Simulation summary

BaFeO₃ (space group R3m) (element: Fe) was studied in r2SCAN, contact part, where its contact hyperfine field at Fe equals 32.7 T. Within r2SCAN, contact part, ferric molybdate (space group Pm) (element: Fe) is found to have a contact hyperfine field at Fe of 27.9 T. MnFe₂SiN₄ (space group Pmn2₁) (element: Fe) was studied in r2SCAN, contact part, where its contact hyperfine field at Fe equals 21.4 T. rhombohedral iron(III) fluoride (space group R3̄c) (element: Fe) was studied in r2SCAN, contact part, where its contact hyperfine field at Fe equals 35.8 T. Within r2SCAN, contact part, Ba₂FeSbO₆ (space group Cmmm) (element: Fe) is found to have a contact hyperfine field at Fe of 27.1 T.